## Si dangling-bond site backed by three N and substituted with B, near the interface of Si$_{3}$N$_{4}$ on the polar orientations of GaN, interface 2 between GaN (N face, (000$\bar{1}$)) and amorphous Si$_{3}$N$_{4}$, 5.1 Å into the Si$_{3}$N$_{4}$
DFT-r2SCAN results
remark: one site in one model; shallow levels aren't counted
charge state with the lowest formation energy at every Fermi level in the GaN gap: 0.00 e

## an O vacancy near the interface of Al2O3 on GaN(0001), 2.7 Å into the amorphous Al2O3 from interface 1, the Ga face, (0001), of GaN against Al2O3
DFT-r2SCAN results
remark: one site in one model; shallow levels aren't counted; includes a wider rearrangement of the stack; a lower structure may be missing
charge state with the lowest formation energy at every Fermi level in the GaN gap: 2 e